Computed values

AgBeSb (P6_3mc, hexagonal)
functional: DFT (PBEsol)
cell volume per atom: 19.2 Å³/atom

ordered Sn1.5Ge0.5C (Imm2, orthorhombic)
functional: PBE+D3
minimum optical phonon frequency ω_min at the Γ point (imaginary modes negative): 61.35 cm⁻¹

Al2AsBi (P-4m2, tetragonal), at the lattice parameters of Al2AsSb
functional: PBE+D3(BJ)
computed E_gap: 0.23 eV

ordered InSe0.75S0.25 (P3m1, trigonal)
functional: PBE+D3(BJ)
cell volume per atom: 28.2 Å³/atom